Computed values

With r2SCAN+rVV10, we obtain for an adsorbed Na monomer on the p(2×2) buckled-dimer phase of clean Si(100) (remark: this method missed its lab check on barriers; probably depends on the cell's size; may depend on the cell and k-mesh) a second-lowest directional hopping barrier for surface diffusion of 0.294 eV.